First-principles data

HSE06@PBE predicts that a freestanding sheet of Sb2Se2Te (remark: doubtful) has an IP of 5.74 eV.

PBEsol predicts that a freestanding sheet of ordered W0.5Mo0.5Se2 (with the lattice vectors of WMoS4) has an IP of 5.10 eV.

PBE predicts that a sheet of WTe2 (+0.8% biaxial strain in its plane) has an IP of 4.73 eV.

r²SCAN predicts that a freestanding sheet of ClCuTe2 (under an in-plane biaxial strain of +3.6%) has an IP of 5.39 eV.